DFT results

Q: What does LAK on r²SCAN geometries give for an In atom (bonded to 5 O; 2.72 Å from the defect) at interstitial H (charge -1; as a hydroxyl; nearest metals Ga at 2.5 Å, Ga at 2.6 Å, Zn at 2.6 Å, In at 2.7 Å and Ga at 2.8 Å) in amorphous InGaZnO4 (cooled at 270 K/ps) (remark: such values missed their lab check, which had only other elements; a learned potential made the glass; it may ionize in a larger cell; metals trap two of the electrons, and in HSE06 such forms are almost never as stable as charge +1; includes a lasting rearrangement of the glass)?
A: The ¹¹⁵In C_Q is -176 MHz.